Calculated properties

substrate-free TiO2 film (tetragonal rutile, P42/mnm) with (001) orientation and 5 layers of cations, before adsorption
functional: PBEsol on r²SCAN+rVV10 geometries
remark: not checked against measurements; these methods wrongly put other TiO2 phases below rutile
relative energy E_rel (bulk P42/mnm rutile = 0): 901.8 meV per cation